Calculated properties

We ran PBEsol (partly with r²SCAN force constants) + T-matrix and Boltzmann transport on an Ir-for-C substitution in 4H-silicon carbide (4H polytype, quasi-cubic (k) C site, charge +1, no free-carrier scattering, 1e20 defects/cm³) (remark: the same calculation in r2SCAN missed its lab check on dopants that give free carriers; the defect's scattering is probably a little low; from a small supercell, whose images affect the defect strongly) and found that its κL (⊥ c, 300 K) is 133 W/mK and its phonon thermal conductivity parallel to the c-axis at room temperature is 117 W/mK.